DFT results

Calculations on cubic Ni2BeSi (Fm-3m, No. 225) with phonons alone in r2SCAN, at 300 K yield a mean free path of electrons at 300 K in r2SCAN of 10.9 nm.

Calculations on PdCu2Te (I4/mmm) with phonons alone in r2SCAN, at 300 K yield a mean free path of electrons at 300 K in r2SCAN of 4.4 nm.

Calculations on SmNiBN (P4/nmm) with phonons alone in r2SCAN, at 300 K yield a mean free path of electrons at 300 K in r2SCAN of 5.9 nm.

With phonons alone in r2SCAN, at 300 K, we obtain for hexagonal Ti6Si2C (P-62m, No. 189) a mean free path of electrons at 300 K in r2SCAN of 10.5 nm.

With phonons alone in r2SCAN, at 300 K, we obtain for hexagonal Zr2BeBN (P6_3/mmc, No. 194) a mean free path of electrons at 300 K in r2SCAN of 19.5 nm.

With phonons alone in r2SCAN, at 300 K, we obtain for hexagonal TiBeSi (P-6m2, No. 187) a mean free path of electrons at 300 K in r2SCAN of 18.4 nm.

Calculations on tetragonal Dy2HfRu3 (P4/mmm, No. 123) with phonons alone in r2SCAN, at 300 K yield a mean free path of electrons at 300 K in r2SCAN of 18.3 nm.

With phonons alone in r2SCAN, at 300 K, we obtain for tetragonal Zr5Zn2 (I4/mmm, No. 139) a mean free path of electrons at 300 K in r2SCAN of 2.1 nm.

Calculations on cubic LiRh2As (Fm-3m, No. 225) with phonons alone in r2SCAN, at 300 K yield a mean free path of electrons at 300 K in r2SCAN of 16.2 nm.

Calculations on hexagonal ScZr2N3 (P6_3mc, No. 186) with phonons alone in r2SCAN, at 300 K yield a mean free path of electrons at 300 K in r2SCAN of 12.5 nm.

With phonons alone in r2SCAN, at 300 K, we obtain for HfTe (P4/nmm) a mean free path of electrons at 300 K in r2SCAN of 4.3 nm.

With phonons alone in r2SCAN, at 300 K, we obtain for orthorhombic ScBeB4 (Cmmm, No. 65) a mean free path of electrons at 300 K in r2SCAN of 21.7 nm.

With phonons alone in r2SCAN, at 300 K, we obtain for monoclinic Ag3Au3In (Cm, No. 8) a mean free path of electrons at 300 K in r2SCAN of 18.3 nm.

Calculations on hexagonal DyCuSi (P6_3/mmc, No. 194) with phonons alone in r2SCAN, at 300 K yield a mean free path of electrons at 300 K in r2SCAN of 9.1 nm.

Calculations on hexagonal Re2OsB6 (P6_3/mmc, No. 194) with phonons alone in r2SCAN, at 300 K yield a mean free path of electrons at 300 K in r2SCAN of 20.4 nm.

With phonons alone in r2SCAN, at 300 K, we obtain for tetragonal HfSiTe (P4/nmm, No. 129) a mean free path of electrons at 300 K in r2SCAN of 17.2 nm.

Calculations on tetragonal ZrSiS (P4/nmm, No. 129) with phonons alone in r2SCAN, at 300 K yield a mean free path of electrons at 300 K in r2SCAN of 24.3 nm.

With phonons alone in r2SCAN, at 300 K, we obtain for tetragonal Ti2NbGaH (P4/mmm, No. 123) a mean free path of electrons at 300 K in r2SCAN of 2.1 nm.

Calculations on rhombohedral Hf3Be4C5 (R-3m, No. 166) with phonons alone in r2SCAN, at 300 K yield a mean free path of electrons at 300 K in r2SCAN of 24.0 nm.

With phonons alone in r2SCAN, at 300 K, we obtain for InHf6N4 (R-3m) a mean free path of electrons at 300 K in r2SCAN of 6.3 nm.

With phonons alone in r2SCAN, at 300 K, we obtain for monoclinic Sc3Hf4N8 (C2/m, No. 12) a mean free path of electrons at 300 K in r2SCAN of 13.1 nm.

Calculations on orthorhombic TiVB2 (Amm2, No. 38) with phonons alone in r2SCAN, at 300 K yield a mean free path of electrons at 300 K in r2SCAN of 7.8 nm.

Calculations on orthorhombic Ti4N3 (Cmmm, No. 65) with phonons alone in r2SCAN, at 300 K yield a mean free path of electrons at 300 K in r2SCAN of 4.4 nm.

Calculations on hexagonal MgHfB4 (P6/mmm, No. 191) with phonons alone in r2SCAN, at 300 K yield a mean free path of electrons at 300 K in r2SCAN of 28.5 nm.

With phonons alone in r2SCAN, at 300 K, we obtain for tetragonal Pd3Au2Cd (P4/nmm, No. 129) a mean free path of electrons at 300 K in r2SCAN of 39.3 nm.

With phonons alone in r2SCAN, at 300 K, we obtain for tetragonal W2Tc5Ge2 (I4/mmm, No. 139) a mean free path of electrons at 300 K in r2SCAN of 4.3 nm.

Calculations on cubic AcH2 (Fm-3m, No. 225) with phonons alone in r2SCAN, at 300 K yield a mean free path of electrons at 300 K in r2SCAN of 9.6 nm.

Calculations on cubic HfBi (P2_13, No. 198) with phonons alone in r2SCAN, at 300 K yield a mean free path of electrons at 300 K in r2SCAN of 7.6 nm.

With phonons alone in r2SCAN, at 300 K, we obtain for hexagonal TbNi2Al3 (P6/mmm, No. 191) a mean free path of electrons at 300 K in r2SCAN of 7.9 nm.

Calculations on La3Rh9SiB5 (P-62m) with phonons alone in r2SCAN, at 300 K yield a mean free path of electrons at 300 K in r2SCAN of 5.4 nm.

With phonons alone in r2SCAN, at 300 K, we obtain for hexagonal Sc2AsTe (P6_3/mmc, No. 194) a mean free path of electrons at 300 K in r2SCAN of 7.6 nm.

With phonons alone in r2SCAN, at 300 K, we obtain for rock-salt HfC a mean free path of electrons at 300 K in r2SCAN of 24.8 nm.